InGaZnO4 (R3m) with Ti on 4% of the Zn sites (4.9×10²⁰ cm⁻³) (crystal with Ga and Zn in separate layers, periodic array of neutral dopants, at the undoped r2SCAN lattice, no spin-orbit coupling) was studied in TASK on r2SCAN geometries (remark: not checked against measurements), where its mean energy of the third-lowest Ti d level in the conduction band (above the valence band edge) equals 5.73 eV, its bottom of the third-lowest Ti d level in the conduction band (above the valence band edge) equals 5.39 eV, its top of the third-lowest Ti d level in the conduction band (above the valence band edge) equals 5.95 eV, its filling of the third-lowest Ti d level in the conduction band equals 0.0 % and its share on Ti of the third-lowest Ti d level in the conduction band equals 38 %.